* NH₃ on a GaN(10-10) slab terminated by one OH per top Ga atom and one H per top N atom, associative (non-dissociative) adsorption at 1.01 nm⁻²: r2SCAN+rVV10 deformation energy of the surface 0.15 eV, deformation energy of the adsorbate 0.00 eV, interaction energy of the deformed adsorbate and surface -0.69 eV, nonlocal dispersion term of the adsorption energy -0.11 eV, zero-point energy change on adsorption 0.08 eV, highest harmonic wavenumber of the adsorbate 3575 cm-1
* 3C-SiC (space group F-43m), Nb on C's site, charge +1, Nb relaxed off the site, no free-carrier scattering, 1e20 defects/cm³: r2SCAN + T-matrix and Boltzmann transport (remark: this method missed its lab check on dopants that give free carriers; the defect's scattering is probably a little low) mean phonon-defect scattering rate (2 THz) 1.3 ns⁻¹, mean phonon-defect scattering rate (3 THz) 17 ns⁻¹, mean phonon-defect scattering rate (4 THz) 490 ns⁻¹, mean phonon-defect scattering rate (6 THz) 160 ns⁻¹, mean phonon-defect scattering rate (8 THz) 210 ns⁻¹, mean phonon-defect scattering rate (12 THz) 160 ns⁻¹
* InGaZnO₄ in a low-density amorphous state at 5.24 g/cm³, Zn atom (with a share of the trapped electrons; neighbours O at 2.03, 2.13 and 2.15 Å; nearest metal Ga at 2.51 Å; 1.64 Å from the defect) at an O vacancy holding one H (charge -1; as H on metal; the missing O was bonded to 1 Ga and 2 Zn; nearest metals Zn at 1.6 Å, Ga at 1.7 Å, Zn at 2.1 Å, Zn at 2.8 Å and Zn at 3.7 Å): HSE06 on r2SCAN geometries (remark: such values missed their lab check; a learned potential made the glass; it may ionize in a larger cell; metals trap two of the electrons, and in HSE06 such forms are almost never as stable as charge +1) quadrupole coupling C_Q of ⁶⁷Zn -22.5 MHz, field-gradient asymmetry η 0.77
* an isolated pair of neutral B and Pb atoms, lowest electronic state found, classical scattering by the repulsive part of the potential, by centre-of-mass energy: scalar-relativistic CCSD(T) (remark: not checked against measurements) momentum-transfer cross section (at 100 eV) 2.90 Å², momentum-transfer cross section (at 300 eV) 1.66 Å², momentum-transfer cross section (at 1000 eV) 0.802 Å²